DFT results

AlPdCaSi$_{2}$ [I-4m2] by optB88-vdW (remark: without LO-TO splitting) => highest zone-center phonon 425 cm⁻¹
GaAg$_{3}$Ca$_{2}$ [Cm] by r2SCAN meta-GGA => formation energy -0.3 eV per atom
RbBa2SbO [P4/mmm] by GGA-PBEsol => elastic constant C44 20.21 GPa, Poisson's ratio (Hill average) 0.238, longitudinal speed of sound in a polycrystal 3.664 km/s, transverse speed of sound in a polycrystal 2.149 km/s, elastic Debye temperature 226.1 K
zinc-blende SiGe [F-43m], +1% biaxial strain in the (110) plane by DFT-LDA => volume 21 Å³ per atom
Cs$_{2}$TeO$_{4}$ (cesium tellurate) [I4/mmm] by HSE06 hybrid DFT => calculated band gap 2.6 eV
Ag$_{2}$MgSiSe$_{4}$ [I-4], keeping the MgAg$_{2}$SiS$_{4}$ lattice by r2SCAN meta-GGA => mean distance to the nearest neighbour 2.319 Å, mean distance from the Se site to its first shell of neighbours 2.215 Å
In$_{4}$BAs$_{2}$PSb$_{2}$ [Cm], (001)-plane biaxial strain: -0.8% by MACE-MPA-0 (machine-learned potential) (remark: without LO-TO splitting) => highest zone-center phonon 448 cm⁻¹
AgLuSr$_{2}$F$_{8}$ [I4/mmm] by HSE06 hybrid DFT => calculated smallest direct gap 5.344 eV